First-principles data

## triclinic C₁₆H₁₂BrClO₂S (space group P1̄)
r²SCAN + SOC results
energy separation of the spin-split valence bands: 0.00 meV
spin-splitting parameter α of the valence band: 0.00 eV Å
spin splitting of the conduction band: 0.00 meV
spin-splitting parameter α of the conduction band: 0.00 eV Å

## monoclinic CoIrSi₂V₂ (space group Pm)
r²SCAN + SOC results
energy separation of the spin-split valence bands: 0.00 meV
spin-splitting parameter α of the valence band: 0.07 eV Å
spin splitting of the conduction band: 0.00 meV

## tetragonal ClF₃Fr (space group I4/mmm)
r²SCAN + SOC results
energy separation of the spin-split valence bands: 0.00 meV
spin-splitting parameter α of the valence band: 0.00 eV Å
spin splitting of the conduction band: 0.00 meV
spin-splitting parameter α of the conduction band: 0.00 eV Å

## orthorhombic CrN₆Th₃ (space group Cmc2₁)
r²SCAN + SOC results
energy separation of the spin-split valence bands: 41 meV
spin splitting of the conduction band: 12 meV